Computed values

* Pca2₁ HfO2 with 6.25% La on cation sites, compensated by vacancies on 1.56% of O sites, one Hf30La2O63 quasi-random supercell as a single-domain (001) film, equibiaxial strain of +1%, Voigt axes set with 1 on the long axis and 3 on the polarization vector counted from the fluorite structure: DFT-LDA (remark: not checked against measurements) piezoelectric stress constant e33 -1.77 C/m², piezoelectric stress constant e31 -1.68 C/m², piezoelectric stress constant e32 -1.49 C/m², piezoelectric stress constant e15 -0.33 C/m², piezoelectric stress constant e24 0.57 C/m²
* zinc blende SiGe (F-43m), Si self-interstitial (Si_i), an ordered alloy, charge +2, Td symmetry, local vibrational mode: the 2nd highest of 2 found about its light atoms, mostly of atoms other than the defect's Si, 3-fold degenerate, in a phonon gap: r²SCAN (remark: its lab check passed, but had no case like this; further local modes may be missing) harmonic vibrational frequency 330 cm^-1, ω_harm (64-site cell, 1 k-point) 332 cm^-1, harmonic frequency with the defect's ²⁸Si replaced by ³⁰Si 330 cm^-1
* cristobalite-like germanium diselenide (I-42d), substitutional Cl on the Se site (Cl_Se): r²SCAN+rVV10 with HSE06 band edges (remark: a charge may not be stable; this method missed its lab check) (+/0) thermodynamic transition level above the valence band edge 1.26 eV, (+/0) thermodynamic transition level below the conduction band edge 1.12 eV, (0/-) thermodynamic transition level above the valence band edge 1.33 eV, (0/-) thermodynamic transition level below the conduction band edge 1.04 eV
* amorphous In-Zn oxide (In:Zn = 1:3), hydroxyl's O at interstitial H (charge +1): LAK with a full core hole on r²SCAN geometries (remark: such values missed their lab check; a learned potential made the glass; some sites include a lasting rearrangement of the glass) O K-edge XANES onset energy shift with respect to the same atom in the defect-free host, 15-site average 1.79 eV, O K-edge absorption onset shift relative to the same atom without the defect, minimum over 15 sites 1.26 eV, maximum signed shift among 15 sites of the O K-edge NEXAFS onset from that of the same atom in the defect-free cell 2.08 eV, standard deviation (1σ) of the O K-edge absorption onset shift over 15 sites 0.24 eV, site-averaged O K-edge onset shift ΔE_onset for O bonded to 1 In and 2 Zn (3 sites, relative to the same atom in the defect-free cell) 1.95 eV, shift of the onset of the O K-edge absorption (relative to the same atom without the defect, mean over the 9 sites where it's bonded to 3 Zn) 1.86 eV
* H_i defect in amorphous In-Ga-Zn oxide, cation ratio In:Ga:Zn = 3:2:1, N = 174 atoms, sample 5: r²SCAN + transition-state theory (remark: a learned potential made the glass; the activation energy is too high, to judge by measurements) log10 of the defect diffusion coefficient in cm²/s for charge state +1 at 100 °C -15.2, log10 of the defect diffusion coefficient in cm²/s for charge state +1 at 200 °C -12.4, log10 of the defect diffusion coefficient in cm²/s for charge state +1 at 300 °C -10.7, log10 of the defect diffusion coefficient in cm²/s for charge state +1 at 400 °C -9.4
* gas-phase dissociation i-C3F7⁺ → C3F6⁺ + F, parent molecule: heptafluoroisopropyl radical: ωB97M-V//ωB97X-D3(BJ) (remark: not checked against measurements) D(0 K) 3.21 eV
* tetragonal lead titanate (P4mm), substitutional Co on the Pb site (Co_Pb): DD-RSH-CAM (remark: this method missed its lab check on levels) zero-phonon line energy E_ZPL for capture of a hole by the defect with charge -1 3.00 eV, Franck–Condon shift for hole capture at charge -1 1.13 eV, average phonon energy for hole capture in charge state -1 78 meV, lower bound on the electron–phonon coupling strength (Huang–Rhys S) for hole capture at defect charge -1 14.5, classical hole capture barrier (q = -1) 0.78 eV, vertical emission energy for radiative hole capture by the -1 state 1.88 eV
* Rh (Fm-3m), Mn on Rh's site next to a vacancy of Rh, in the lowest form on its migration path: r²SCAN solute local moment 3.7 μ_B, ΔM_tot (defective minus pristine cell) 2.0 μ_B
* the reaction CH2C(CH)O* + O* → CH2C(C)O* + OH* on Pt(111): optB88-vdW//rev-vdW-DF2 (remark: not checked against measurements) energy of reaction with all species adsorbed separately 0.02 eV
* non-crystalline In-Ga-Zn oxide with In, Ga and Zn in a 3:1:2 molar ratio: r²SCAN (remark: a learned potential made the glass) P(CN = 4) for Ga 73 %, P(CN = 5) for Ga 25 %, P(CN = 6) for Ga 2 %
* the reaction cyclo[CH(SiCl2)CHCHCHCH]* → (Cp)* + SiCl2* on Si-terminated NbSi2(10-12): optB88-vdW//rev-vdW-DF2 (remark: not checked against measurements) energy of reaction with all species adsorbed separately 0.23 eV
* wurtzite zinc oxide (P6_3mc), substitutional N on the O site (N_O), charge +2, spin 1/2, about Cs symmetry, nucleus: Zn with 4 O at 1.92 to 2.00 Å, 2.68 Å from the atom with the most spin: PBEsol on HSE06 geometries (remark: this charge is never the stable one) quadrupole coupling constant of ⁶⁷Zn 25.7 MHz, ∫(ρ↑ − ρ↓) dV over the atom's Voronoi cell 0.005 electrons
* gaseous SiMe3(dmp), name: (3-dimethylaminopropyl)trimethylsilane: PBE0-D3(BJ)//ωB97X-D3(BJ) (remark: not checked against measurements) VIE 8.00 eV, first adiabatic ionization energy (cation relaxes to a rearranged structure) 7.18 eV
* Ni_4 on TiN(111):NH, with NH in all sites of the next N layer, lowest total energy among the structures sampled, no cluster-surface reaction: r²SCAN+rVV10 (remark: this method missed its lab check; rests on an intact structure that is metastable against reacting with the surface; an idealized termination) fragmentation energy, N → 2 + 2 atoms, both fragments adsorbed 2.87 eV
* BaPt2 (Fd-3m), r2SCAN structure: GGA-PBEsol average carrier speed at the Fermi level 4.63 ×10⁵ m/s
* a-SiO2 with an OH site density of 4.1 sites/nm², reaction O-H* + Ru(EtCp)(NC4H4) → O-Ru(NC4H4)* + EtCpH (Ru(EtCp)(NC4H4) = (ethylcyclopentadienyl)(pyrrolyl)ruthenium), lateral cell area: 1.45 nm²: ωB97M-V//r²SCAN+rVV10 (remark: r2SCAN+rVV10 missed its lab check on barriers; a lower path may exist; one patch of a glass that a learned potential made; the adsorbed and transition states count from slightly different forms of the surface; the reference surface relaxed to a lower form; the slab has a lower form) activation barrier from the adsorbed state 2.08 eV
* short-circuited TaN(111)/Al0.67Sc0.33N(0001)/TaN(111) capacitor with a wurtzite film and Ta-terminated electrodes, 8 cation layers thick, ordered alloy with minority cations in zigzag chains, rock-salt TaN strained to match the film, abrupt interfaces, single domain: PBEsol in Quantum ESPRESSO on r²SCAN+rVV10 geometries (remark: not checked against measurements; the electrode is strained by up to 5.4%; a band edge is near the Fermi level in r2SCAN+rVV10, so carriers may spill into the film) electric field in the film perpendicular to the interfaces (positive in the polarisation direction) -3.8 MV/cm
* gas-phase dissociative electron attachment e⁻ + SiF2(NHMe) → SiF2 + NHMe⁻: r²SCAN-D4//ωB97X-D3(BJ) (remark: not checked against measurements) 0 K thermochemical limit for the reaction 2.17 eV
* clean cobalt (0001) surface, reaction MoCl5 → MoCl4* + Cl* (dissociative adsorption), 0.84 nm² slab cell: r²SCAN+rVV10 (remark: this method missed its lab check on barriers; a higher saddle may lie on the way; a lower path may exist; the saddle covers only a later part of the step; the saddle may be that of another motion) activation energy from the start of the reaction path 0.06 eV, apparent barrier referenced to separated reactants -4.69 eV, reverse activation energy 0.29 eV, overall energy barrier (largest rise from any state to a later one) 0.06 eV
* gaseous Ga(MeCp)Me2, name: dimethyl(methylcyclopentadienyl)gallium: binary-encounter-Bethe (BEB) theory on Hartree-Fock orbitals with an ωB97M-V threshold (remark: not checked against measurements) total ionization cross section at an incident electron energy of 10 eV 0.767 Å², total ionization cross section at an incident electron energy of 12 eV 1.77 Å², total ionization cross section at an incident electron energy of 15 eV 3.67 Å², total ionization cross section at an incident electron energy of 20 eV 8.52 Å², total ionization cross section at an incident electron energy of 30 eV 15.5 Å², total ionization cross section at an incident electron energy of 50 eV 21.3 Å²
* hydrogen transfer from adsorbed Si2H6 to the Si-terminated HfSi(210) surface (b < c < a setting) to form adsorbed SiH3SiH2: RPBE//rev-vdW-DF2 (remark: not checked against measurements) energy of reaction with all species adsorbed separately -0.40 eV
* Co monomer on bare AlN(10-10): r²SCAN+rVV10 (remark: functionals disagree on its spin) shortest interatomic distance to N at the top of the lowest hopping barrier 2.06 Å, saddle-point height over the outermost atom of the clean surface, lowest-energy hopping path 1.25 Å, net atomic charge from Bader analysis at the saddle of the easiest hop -0.01 e, magnitude of the adatom's Hirshfeld spin moment at the transition state of the lowest-barrier hop 2.48 μ_B
* HfO2(001) (monoclinic, clean surface), ordered monolayer of the thiol C12H23F3S (R-SH → RS* + H*, R = 12,12,12-trifluorododecyl, H* on a surface anion): rev-vdW-DF2 (remark: not checked against measurements; a small difference, which magnifies errors; at one density or more, includes a rearrangement of the surface) incremental reaction energy per added molecule (2.53 → 3.79 nm⁻², negative if exothermic) -2.3 eV
* interlayer of chlorine (7 atoms/nm²) sandwiched between two (0001) surfaces of C40-type VSi2, bottom-up layer sequence, 0° between close-packed rows: r²SCAN + Landauer transport (remark: this method missed its lab check on sharp joins of pure metals; an idealized interface; its magnetic state is unsure) AR_↑ 143 fΩ m², AR_↓ 71.1 fΩ m²